DFT results

With r2SCAN, we obtain for LiBiTe2 [P-3m1, No. 164] an electron effective mass m* of 0.19 m₀.
Calculations on TiIrBi [F-43m] with r²SCAN+rVV10 yield an electron effective mass m* of 0.52 m₀.
With r²SCAN, without spin-orbit coupling, we obtain for InI [Cmcm] an electron effective mass m* of 0.26 m₀.
With r2SCAN, we obtain for double perovskite Sr2ZnTeO6 [I4/m, No. 87] an electron effective mass m* of 0.35 m₀.
With PBE, we obtain for Na2Ge2AsP [R3m, No. 160] an electron effective mass m* of 0.26 m₀.
Calculations on Cd2P2Se6 [R-3, No. 148] with r2SCAN yield an electron effective mass m* of 0.22 m₀.
Calculations on Ca3Ga2As4 [C2/c] with r²SCAN+rVV10 yield an electron effective mass m* of 0.47 m₀.
With HSE06 with spin-orbit coupling where it matters, we obtain for RbAu3Se2 [P-3m1, No. 164] (carriers: electrons) an electron effective mass m* of 0.45 m₀.
With r2SCAN, we obtain for Cd4BeS5 [I-4, No. 82] an electron effective mass m* of 0.20 m₀.
Calculations on Sr3WP4 [I-43m, No. 217] with PBE yield an electron effective mass m* of 0.21 m₀.
Calculations on Sr3SnSeS3 [Cm, No. 8] with r2SCAN yield an electron effective mass m* of 0.19 m₀.
Calculations on ZB InP with r2SCAN yield an electron effective mass m* of 0.08 m₀. Experimentally, it has an electron mass of 0.08 m_e (zincblende, 298 K).
With r2SCAN, we obtain for LiLuS2 [R-3m, No. 166] an electron effective mass m* of 0.46 m₀.
With r2SCAN, we obtain for La2Sn2O7 [Fd-3m] an electron effective mass m* of 0.37 m₀.
With r2SCAN, we obtain for Mg3TeO6 [R3] an electron effective mass m* of 0.48 m₀.
With r²SCAN+rVV10, we obtain for Zr2N2ICl [Pmm2, No. 25] an electron effective mass m* of 0.51 m₀.